DFT results

Formula & Space group & System & Method & Remark & Result \\
\hline
amorphous-phase Ga$_2$O$_3$ & - & Ga atom (with a share of the trapped electrons; neighbours O at 1.92, 1.94 and 1.97 Å; nearest metal Ga at 2.87 Å; 1.43 Å from the defect) at an O vacancy (charge 0; the missing O was bonded to 4 Ga; nearest metals Ga at 1.4 Å, Ga at 2.0 Å, Ga at 2.1 Å, Ga at 2.2 Å and Ga at 3.4 Å) & LAK ΔSCF on r2SCAN geometries & not checked against measurements; a learned potential made the glass & E$_B$(Ga 2p) − ⟨E$_B$(Ga 2p, defect-free film)⟩ -0.95 eV \\
the second intermediate in the aqueous cleavage of the Si-O bond of Si(OH)3-OAl(OH)2(H2O) (a cluster model of a silicate of Al) by HF with H3O⁺ & - & 3 further explicit waters, etchant at 1 mol/L, its parts already together, associative path; at this point: adduct & B3LYP-D4/C-PCM & - & Si–O_LG distance (LG: leaving group) 1.889 Å; Si–F bond distance (new bond) 1.698 Å; angle between the newly formed bond and the leaving-group bond 176 degrees \\
In-Ga-Zn oxide (amorphous, 4:2:3 metal atomic ratio) & - & Zn atom (with a share of the trapped electrons; neighbours O at 1.91, 1.91 and 2.11 Å; nearest metal In at 2.70 Å; 3.77 Å from the defect) at interstitial H (charge -1; as a hydroxyl; nearest metals In at 2.4 Å, In at 2.5 Å, Ga at 2.9 Å, Ga at 2.9 Å and In at 3.1 Å) & LAK on r2SCAN geometries & such values missed their lab check; a learned potential made the glass; it may ionize in a larger cell; metals trap two of the electrons, and in HSE06 such forms are almost never as stable as charge +1; includes a lasting rearrangement of the glass & C_Q(⁶⁷Zn) -28.5 MHz; asymmetry η$_Q$ of the quadrupole coupling tensor 0.11 \\
gaseous CH2ClCH2Cl & - & name: 1,2-dichloroethane & r2SCAN-D4//ωB97X-D3(BJ) & - & adiabatic ionization energy (AIE) 10.28 eV \\
sulfur at the symmetric [$\bar{1}$11] tilt boundary Σ7 (321) of fcc iridium & - & 1.21 solutes per nm² of boundary & GGA-PBEsol & the same calculation in r2SCAN missed its lab check & segregation energy at the most favorable segregation site, referenced to the lowest-energy bulk Ir site (negative means segregation is favorable) -2.03 eV \\
surface step CHCHCHCHC* + O* → CCHCHCHC* + OH* on the (10$\bar{1}$1) face of ruthenium & - & - & harmonic transition-state theory on RPBE//rev-vdW-DF2 & - & log10 k$_{fwd}$ (s⁻¹ per site, unit coverages) at 200 °C -0.2; log10 k$_{fwd}$ (s⁻¹ per site, unit coverages) at 300 °C 2.1; log10 k$_{fwd}$ (s⁻¹ per site, unit coverages) at 400 °C 3.8; log10 k$_b$ (s⁻¹ per site, unit coverages) at 300 °C 4.2 \\
F⁻-induced Si–Si bond scission in the silicon model cluster Si(OH)$_3$–SiH$_3$ in water & - & 1 M etchant, 3 more waters treated explicitly, associative channel & PBE0-D3(BJ)/SMD//B3LYP-D4 & this method missed its lab check & Gibbs free energy barrier at 25 °C (largest rise from the reactants or any preceding minimum) 51.3 kJ/mol; log10 of the pseudo-first-order Eyring rate constant per bond in s⁻¹ at 25 °C and 1 mol/L etchant 3.8 \\
free pair of neutral chlorine and argon atoms & - & state: lowest found, energy reference: free atoms & scalar-relativistic CCSD(T) & not checked against measurements & V(r = 1.8 Å) 4.834 eV; V(r = 2 Å) 2.355 eV; V(r = 2.2 Å) 1.111 eV; V(r = 2.4 Å) 0.504 eV; V(r = 2.6 Å) 0.213 eV; V(r = 2.8 Å) 0.075 eV \\
substitutional In at a site 1.5 Å below the W(100) surface & - & - & r2SCAN+rVV10 on rescaled rev-vdW-DF2 geometries & the same calculation in rev-vdW-DF2 missed its lab check on pure metals & substitutional impurity formation energy (μ_In set by gaseous InH$_3$ minus 3/2 H$_2$, μ_W by bulk solid W) -0.71 eV; seg. energy (ref. like site at depth 4.6 Å, negative favors this site) -0.85 eV \\
gas-phase dissociative ionization e⁻ + ScHEt2 → ScHEt + C2H5⁺ + 2 e⁻ & - & - & r2SCAN-D4//ωB97X-D3(BJ) & not checked against measurements & thermochemical threshold at 0 K 10.98 eV \\
gas-phase reaction TiCl2(OH)2 → TiCl2(OH) + OH & - & - & r2SCAN-D4//PBE0-D3(BJ) & not checked against measurements & bond dissociation enthalpy, ΔH_298 447.1 kJ/mol \\
the aqueous cleavage of the Si-N bond of Si(NH2)3-N(SiH3)2 (a cluster model of silicon nitride) by water (helped by H3PO4) & - & 3 further explicit waters, etchant at 1 mol/L, associative path & ωB97M-V/SMD//B3LYP-D4 & this method missed its lab check; probably overstates the barrier, as another protonated group would leave first; ωB97M-V's Si-N barriers are far below those from measured etch rates & gas-phase electronic term ΔE‡_gas of the Gibbs energy of activation at 25 °C 201.5 kJ/mol; solvation contribution to the Gibbs free energy of activation (implicit solvent, 25 °C) -94.7 kJ/mol; ΔZPE term of the free-energy barrier ΔG‡ at 25 °C -6.3 kJ/mol; thermal enthalpy part of the Gibbs energy barrier at 25 °C 1.1 kJ/mol; entropic contribution (−TΔS‡) to the Gibbs free energy of activation at 25 °C -5.9 kJ/mol \\
free pair of neutral vanadium and palladium atoms & - & lowest-lying state found, rV(r)/(Z_1Z_2) in atomic units & scalar-relativistic r2SCAN & not checked against measurements & screening function at r = 0.25 Å 0.177; screening function at r = 0.3 Å 0.139; screening function at r = 0.35 Å 0.109; screening function at r = 0.4 Å 0.0867; screening function at r = 0.45 Å 0.0701; screening function at r = 0.5 Å 0.0574 \\
the intermediate in the aqueous cleavage of the Si-F bond of Si(OSiH3)2(OH)-F (a cluster model of fluorinated SiO2) by OH⁻ & - & 3 further explicit waters, etchant at 1 mol/L, associative path; at this point: adduct & ωB97M-V/SMD//B3LYP-D4 & - & Wiberg bond order (WBO) of the silicon–fluorine bond to the leaving group 0.46; q$_{IAO}$(central Si) 1.90 e; IAO charge on the leaving F -0.65 e \\
amorphous HfO$_2$ with 6.7 OH/nm² & - & reaction O-H* + HfCp2Cl2 → O-Hf(C5H5)Cl2* + CpH (HfCp2Cl2 = dichlorobis(cyclopentadienyl)hafnium) at a full inhibitor layer of acetic acid (bound by AcOH + OH* → C2H3O2* + H2O; 6.7 per nm²), less one molecule per cell,, cell footprint 1.19 nm², gas pressure set to 10 Pa & transition-state theory on ωB97M-V//r2SCAN+rVV10 & not checked against measurements; a surface atom is drawn up, over an unknown barrier; from a constrained structure, not a true saddle; one patch of a glass that a learned potential made; the true top may be higher; with estimated vibrations & log10(r$_{net}$ / s⁻¹) per site at 150 °C, competing reactions neglected -9.6; log10(r$_{net}$ / s⁻¹) per site at 250 °C, competing reactions neglected -8.2; log10(r$_{net}$ / s⁻¹) per site at 350 °C, competing reactions neglected -7.2 \\
In-Ga-Zn oxide (amorphous, 2:1:1 metal atomic ratio) & - & Zn atom (bonded to 6 O at 1.95 to 2.44 Å), pristine structure from quench run 2 & r2SCAN with semicore states & such values missed their lab check; a learned potential made the glass & C_Q(⁶⁷Zn) -27.4 MHz \\
dissociative ionization of gaseous HNO$_3$ by electron impact to give NO$_2$ + OH⁺ + 2 e⁻ & - & parent molecule: nitric acid & B2GP-PLYP-D3(BJ)//ωB97X-D3(BJ) & this method's mean absolute error is over its lab check's limit & thermochemical threshold at 0 K 14.84 eV \\
3C-SiC (F-43m) with As on 0.926% of the C sites (4.5×10²⁰ cm⁻³) & - & periodic array of neutral dopants, at the undoped r2SCAN lattice, no spin-orbit coupling & r²SCAN & the same calculation in HSE06 missed its lab check & calculated doping-induced change in the separation of the host-like conduction and valence band edges -0.047 eV \\
TiN & #225 & [111] tensile test under a steady hydrostatic tensile preload of 2 GPa, otherwise free to deform, stress and strain zeroed after preloading & r²SCAN & past the first instability in r2SCAN & transverse strain along [1$\bar{1}$0] at 15% tensile strain -2.6 %; transverse strain along [1$\bar{1}$0] at 17.5% tensile strain -2.8 %; transverse strain along [1$\bar{1}$0] at 20% tensile strain -3.0 %; transverse strain along [1$\bar{1}$0] at 22.5% tensile strain -3.2 %; transverse strain along [1$\bar{1}$0] at 25% tensile strain -3.3 %; transverse strain along [1$\bar{1}$0] at 27.5% tensile strain -3.4 % \\
β-Si$_3$N$_4$ & - & pair made of a Ti atom occupying a Si lattice site and a H interstitial defect, charge 0, Cs symmetry, local vibrational mode: the highest of 3, mainly a stretch of N-H & r²SCAN & - & change in harmonic wavenumber upon deuteration at the defect's H site -894.7 cm^-1; harmonic H/D frequency ratio with the defect's H replaced by D 1.371; ν$_{harm}$(¹⁵N) − ν$_{harm}$(¹⁴N) for substitution of one N at a distance of 1.03 Å from the defect H -6.8 cm^-1 \\
copper (111) surface, bare before adsorption, with 9.1 × 10¹⁴ Cl atoms/cm² adsorbed & - & A = 0.66 nm² per surface cell & r2SCAN+rVV10 & this method missed its lab check on level shifts & Φ 5.98 eV; Δφ vs. the unmodified surface 1.04 eV \\
CaSi$_2$ & #166 & C atom occupying a Si lattice site, Si 6c site with nearest-neighbor Si at 2.43 Å & r²SCAN & not checked against measurements & defect formation energy relative to the lowest-energy C site at the Ca-rich limit where a native defect becomes spontaneous 0.78 eV; defect formation energy relative to the lowest-energy C site at the Si-rich limit where a native defect becomes spontaneous 0.78 eV; relative formation energy of C (most stable site = 0) at chemical potentials midway between the two limits 0.78 eV \\
gaseous ZrF4(NH3)⁻ & - & doublet, anion of: amminetetrafluorozirconium & ωB97X-D3(BJ) & the ion is at best metastable & maximum Hirshfeld atomic spin population for F 0.03; net Hirshfeld spin of the NH3 fragment 0.10 \\
N vacancy in a stack of orthorhombic Hf0.5Zr0.5O2 between TiN(111) electrodes with 5.6 more O per nm² & - & in the electrode, 1.1 Å from interface 1, coordinated by 6 Ti, 6.3×10¹³ cm⁻² & r²SCAN & one site in one model; not checked against measurements & formation energy with E$_F$ at the electrode Fermi level, relative to N$_2$ molecules 3.59 eV \\
reactant complex of the gas-phase reaction Ru(dmbd)(CO)2 + SiH3NHSiH3 → RuH(N(SiH3)2)(dmbd)(CO)2 & - & singlet; second reactant: a molecular model of an imide bridge; surface modeled: silicon nitride; dmbd: 2,3-dimethylbutadiene & ωB97X-D3(BJ) & - & entropy relative to the separated reactants at 298 K and 1 bar -207.4 J/(mol K); Ru–Si bond length (additional bond between the reactants) 2.42 Å; MBO of the extra Ru–Si bond between the two reactants 0.71; Ru–H bond length (additional bond between the reactants) 1.63 Å; MBO of the extra Ru–H bond between the two reactants 0.56; Hirshfeld group charge Q of the atoms originating from the first reactant 0.16 e \\
OSiO adsorbed on the Al/Co termination of CoAl(110) & - & - & rev-vdW-DF2 & - & net atoms-in-molecules (AIM) charge of the adsorbate -1.21 e; Δφ on adsorption at 0.91 nm² per adsorbate 0.48 eV; highest unscaled harmonic adsorbate frequency ω$_{max}$ 997 cm^-1 \\
In-Ga-O in the amorphous phase (In:Ga at. ratio 1:1) & - & Ga atom (bonded to 4 O; 2.85 Å from the defect) at interstitial H (charge +1; as a hydroxyl; nearest metals Ga at 2.3 Å, Ga at 2.3 Å, Ga at 2.5 Å, Ga at 2.9 Å and In at 3.2 Å) & r²SCAN & not checked against measurements; a learned potential made the glass; without the cell's charged background, about 0.2 eV higher per unit of positive charge; with the core hole its sign may differ & Ga 1s BE shift (initial state only) vs. mean Ga BE of the defect-free film 0.09 eV; change in the atom's initial-state Ga 1s binding energy on introducing the defect 0.36 eV \\
Si–Cl cleavage reaction of SiCl$_3$-Cl with HF$_2$⁻ in water & - & 3 extra explicit H2O, [etchant] = 1 M, associative alternative to the lowest pathway found & PBE0-D3(BJ)/SMD//B3LYP-D4 & this method missed its lab check & Gibbs free energy barrier at 25 °C (largest rise from the reactants or any preceding minimum) 56.3 kJ/mol \\
second intermediate in the aqueous cleavage of the Si-O bond of SiF3-OPO(OH)2 (a cluster model of phosphosilicate glass) by HF & - & 3 further explicit waters, etchant at 1 mol/L, associative path; at this point: adduct & ωB97M-V/SMD//B3LYP-D4 & - & Wiberg bond order (WBO) of the silicon–oxygen bond to the leaving group 0.47; q$_{IAO}$(central Si) 1.99 e; IAO charge on the leaving O -0.96 e \\
amorphous In-Ga-Zn oxide (In:Ga:Zn = 2:1:3) & - & Zn atom (bonded to 4 O at 1.91 to 2.22 Å), defect-free, quenched sample 2 & r2SCAN with semicore states & such values missed their lab check; a learned potential made the glass & C_Q(⁶⁷Zn) 31.1 MHz \\
CF$_4$ on hydroxylated anatase TiO$_2$(001) with 4.7 terminal OH per nm² & - & molecular adsorption, coverage 0.78 nm⁻² & r2SCAN+rVV10 & the real surface's reconstruction is left out & adsorption-induced deformation energy of the surface 0.00 eV; deformation energy of the adsorbate 0.00 eV; interaction energy (E$_{int}$) of the distorted fragments, adsorbate and surface -0.28 eV; nonlocal vdW term of the adsorption energy -0.17 eV; ZPE change on adsorption 0.01 eV; highest harmonic ν̃ of the adsorbate 1252 cm^-1 \\
AlN(10$\bar{1}$0) with adsorbed NH$_2$ (one per top Al) and H (one per top N) & - & reaction N-AlMe(OiPr)* + H → N-AlMe(OCMe2)* + H2 (hydrogen abstraction by a radical; following N-H* + AlMe2(OiPr) → N-AlMe(OiPr)* + CH4; the grafted Al is bonded to one N and one NH2 of the surface), lateral cell area of 0.93 nm² & rev-vdW-DF2//r2SCAN+rVV10 & not checked against measurements; no saddle was found & overall kinetic barrier for reaction and desorption (largest cumulative climb between any state and a later one) 0.07 eV \\